Computed values

substrate-free ultrathin film of anatase-type TiO₂ (parent space group I41/amd, (101) orientation, 6 cation layers), 2×1 cell, bare, doped with 2 N for O and 1 O vacancy per 39 Å² cell, dopants in the middle layers; r²SCAN+rVV10 (remark: not checked against measurements); mean number of cations bound to N 3; average N bond length 1.875 Å; average Bader charge of N -1.36 e; smallest nitrogen–nitrogen spacing 2.51 Å; shortest N–V_O distance 2.20 Å; average change in bond vectors far from the dopants 0.02 Å